DFT results

formula, space group, case, theory, remark, result
ZnSe, -, "vacancy–nitrogen complex (VSe–NSe), charge -1, Cs symmetry, local vibrational mode: the 3rd highest of 4, mainly a stretch of Zn-N", r2SCAN, the structure may be metastable in r2SCAN, mode kinetic energy fraction on the defect N 0.91; kinetic energy distribution (KED) fraction for one zinc atom 1.99 Å from the defect's nitrogen 0.06; displacement angle θ relative to ⟨111⟩ (defect N) 11 degrees
zinc-blende InP, F-43m, "Si on In's site next to a vacancy of P, charge +1, Cs symmetry, local vibrational mode: the 5th highest of 5, in a phonon gap", r2SCAN, -, mode kinetic energy fraction on the defect Si 0.47; fraction of the mode's kinetic energy on a nearby In atom (largest contribution among 3 such atoms) 0.06; fraction of the mode's kinetic energy on a nearby In atom (2nd largest contribution among 3 such atoms) 0.06; normalised kinetic energy distribution (KED) weight of the In atom contributing 3rd most to the mode out of 3 nearby 0.06; largest single-atom fractional contribution to the mode kinetic energy among the 3 P neighbors 2.29 Å away from the Si of the defect 0.03; mode KE fraction on one P at 2.29 Å from defect Si (2nd highest of 3 values) 0.03
c-BAs, -, "carbon dopant on an arsenic site (CAs), charge -1, Td symmetry, local vibrational mode: the 2nd highest of 4, mostly of atoms other than the defect's C, 3-fold degenerate, in a phonon gap", r2SCAN, -, "largest single-atom fractional contribution to the mode kinetic energy among the 4 B neighbors 1.73 Å away from the C of the defect 0.19; mode KE fraction on one B at 1.73 Å from defect C (2nd highest of 4 values) 0.16; squared amplitude of the normalised mass-weighted eigenvector on a B atom 1.73 Å from the defect C, 3rd largest of 4 such values 0.16; 4th highest kinetic energy distribution (KED) fraction among the 4 boron atoms 1.73 Å from the defect's carbon 0.15"
2H-WS2, "P63/mmc, hexagonal", "hydrogen–molybdenum complex (H_i–Mo_W), 2H polytype, at the measured lattice, charge 0, Cs symmetry, local vibrational mode: the 2nd highest of 4, a bend or wag of H across its bond to S", r2SCAN, -, mode kinetic energy fraction on the defect H 0.96; fraction of the mode's kinetic energy on one S atom 1.40 Å from the defect H atom 0.04; angle of the mode eigenvector to the crystallographic c axis at the defect's hydrogen atom 43 degrees
cubic Y2O3, Ia-3, "Ca on Y's site next to Si on Y's site, charge 0, C1 symmetry, local vibrational mode: the 4th highest of 4, mainly a stretch of O-Si", r2SCAN, -, fraction of the mode's kinetic energy on an O atom 1.69 Å from the defect's Si (largest fraction among 3 such atoms) 0.44; fraction of the mode's kinetic energy on one O atom 1.67 Å from the defect Si atom 0.20; fraction of the mode's kinetic energy on an O atom 1.69 Å from the defect's Si (2nd largest fraction among 3 such atoms) 0.13; mode kinetic energy fraction on the defect Si 0.10; proportion of the vibrational mode's kinetic energy carried by an O neighbour 1.69 Å away from the Si of the defect (3rd greatest share of 3 such neighbours) 0.10
Ge, -, "fluorine–silicon complex (F_i–Si_Ge), at the measured lattice, charge -1, C3v symmetry, local vibrational mode: the highest of 2, mainly a stretch of Si-F", r2SCAN, the cell may be too small; may depend on the cell's size and k-points, mode kinetic energy fraction on the defect F 0.58; mode kinetic energy fraction on the defect Si 0.38; displacement angle θ relative to ⟨111⟩ (defect F) 0 degrees
zinc blende SiGe, -, "oxygen–boron complex (O_i–B_Ge), an ordered alloy, charge -1, Cs symmetry, local vibrational mode: the 7th highest of 11, mostly of atoms other than the defect's O and B", r2SCAN, -, kinetic energy distribution (KED) fraction for one silicon atom 1.59 Å from the defect's oxygen 0.46; fraction of the mode's kinetic energy on a nearby Si atom (larger contribution of 2 such atoms) 0.09; fraction of the mode's kinetic energy on a nearby Ge atom (larger contribution of 2 such atoms) 0.06; fractional contribution of a nearby silicon atom to the kinetic energy of the mode (lesser of 2 such contributions) 0.03; fractional contribution of a nearby germanium atom to the kinetic energy of the mode (lesser of 2 such contributions) 0.03
bixbyite In2O3, "Ia-3, cubic", "oxygen–silicon complex (O_i–Si_In), charge +2, C1 symmetry, local vibrational mode: the 4th highest of 5, mostly of atoms other than the defect's O and Si", r2SCAN, may lie within the host's longitudinal optical band, fraction of the mode's kinetic energy on one O atom 1.78 Å from the defect Si atom 0.18; fraction of the mode's kinetic energy on one O atom 1.77 Å from the defect Si atom 0.17; mode kinetic energy fraction on the defect Si 0.08; fraction of the mode's kinetic energy on a nearby O atom (largest contribution among 3 such atoms) 0.07; fraction of the mode's kinetic energy on a nearby O atom (2nd largest contribution among 3 such atoms) 0.07; normalised kinetic energy distribution (KED) weight of the O atom contributing 3rd most to the mode out of 3 nearby 0.07
4H-SiC, -, "phosphorus–chlorine complex (PC–ClC), 4H polytype, charge 0, Cs symmetry, local vibrational mode: the 3rd highest of 3, in a phonon gap", r2SCAN, -, mode kinetic energy fraction on the defect P 0.45; fraction of the mode's kinetic energy on a Si atom 2.12 Å from the defect's P atom (larger fraction of 2 such atoms) 0.24; fraction of the mode's kinetic energy on a Si atom 2.12 Å from the defect's P atom (smaller fraction of 2 such atoms) 0.20; angle of the mode eigenvector to the crystallographic c axis at the defect's phosphorus atom 87 degrees
wurtzite ZnO, P63mc, "Al on Zn's site next to Mg on Zn's site, charge +1, Cs symmetry, local vibrational mode: the 7th highest of 9, in a phonon gap", r2SCAN, -, mode kinetic energy fraction on the defect Mg 0.34; kinetic energy distribution (KED) fraction for one zinc atom in the vicinity of the defect 0.07; fraction of the mode's kinetic energy on one O atom 1.96 Å from the defect Mg atom 0.07; kinetic energy distribution (KED) fraction for the more strongly contributing of 2 O atoms located 1.95 Å from the defect Mg 0.04; fraction of the mode's kinetic energy on one O atom 1.79 Å from the defect Al atom 0.04; KE(O)/KE(mode) for O at 1.95 Å from defect Mg (lower ratio of 2 such atoms) 0.03
β-Ga2O3, "C2/m, monoclinic", "oxygen–oxygen complex (O_i–O_i), charge 0, at a 3-fold site of O, C1 but nearly Cs symmetry, local vibrational mode: the 2nd highest of 2, mainly a stretch of O-O", r2SCAN, -, fractional contribution to the kinetic energy of the mode from one oxygen atom located 1.47 Å from the defect oxygen 0.54; fractional contribution to the mode's kinetic energy from the defect's other oxygen atom 0.42
monoclinic ZrO2, -, "nitrogen–magnesium complex (NO–MgZr), charge +2, at a 3-fold site of O, C1 symmetry, local vibrational mode: the 2nd highest of 2, an asymmetric O-N-O stretch", r2SCAN, -, mode kinetic energy fraction on the defect N 0.54; fraction of the mode's kinetic energy on one O atom 1.37 Å from the defect N atom 0.32; fraction of the mode's kinetic energy on one O atom 1.31 Å from the defect N atom 0.08
MgO, -, "vacancy–boron complex (VMg–BMg), charge -1, Cs symmetry, local vibrational mode: the 2nd highest of 4", r2SCAN, -, mode kinetic energy fraction on the defect B 0.65; kinetic energy distribution (KED) fraction for the more strongly contributing of 2 O atoms located 1.39 Å from the defect B 0.14; KE(O)/KE(mode) for O at 1.39 Å from defect B (lower ratio of 2 such atoms) 0.14; fraction of the mode's kinetic energy on one O atom 1.46 Å from the defect B atom 0.03; displacement angle θ relative to ⟨111⟩ (defect B) 25 degrees
GaN, -, "nitrogen–boron complex (N_i–B_Ga), charge 0, Cs symmetry, local vibrational mode: the 10th highest of 10, in a phonon gap", r2SCAN, -, fractional contribution to the kinetic energy of the mode from one nitrogen atom located 1.36 Å from the defect nitrogen 0.25; mode kinetic energy fraction on the defect N 0.19; fraction of the mode's kinetic energy on one N atom 1.66 Å from the defect B atom 0.14; mode kinetic energy fraction on the defect B 0.08; kinetic energy distribution (KED) fraction for one gallium atom in the vicinity of the defect 0.08
hexagonal La2O3, -, "silicon–nitrogen complex (SiLa–NO), charge 0, at a 4-fold site of O, C1 but nearly Cs symmetry, local vibrational mode: the 2nd highest of 5", r2SCAN, -, mode kinetic energy fraction on the defect Si 0.46; kinetic energy distribution (KED) fraction for the more strongly contributing of 2 O atoms located 1.68 Å from the defect Si 0.29; KE(O)/KE(mode) for O at 1.68 Å from defect Si (lower ratio of 2 such atoms) 0.22; angle of the mode eigenvector to the crystallographic c axis at the defect's silicon atom 88 degrees
2H-WSe2, P63/mmc, "Mo on W's site next to P on Se's site, 2H polytype, at the measured lattice, charge 0, Cs symmetry, local vibrational mode: the 2nd highest of 3, mainly a stretch of W-P", r2SCAN, -, mode kinetic energy fraction on the defect P 0.86; kinetic energy distribution (KED) fraction for one tungsten atom 2.40 Å from the defect's phosphorus 0.09; kinetic energy distribution (KED) fraction for one molybdenum atom 2.40 Å from the defect's phosphorus 0.02; angle of the mode eigenvector to the crystallographic c axis at the defect's phosphorus atom 60 degrees